## Al1 Ga3 In4 Sb8 (I-4m2, #119)
DFT-PBEsol results
ΔE_mix vs. P-4m2 InAlSb2 and P-4m2 InGaSb2: 0.592 meV/atom